Computed values

When diffusion of the interstitial H along the Σ9 (221)[1-10] symmetric tilt grain boundary in CsCl-type NiAl is calculated with RPBE (remark: not checked against measurements), the segregation energy referenced to the identical defect in bulk NiAl (negative values favor segregation) is -0.52 eV.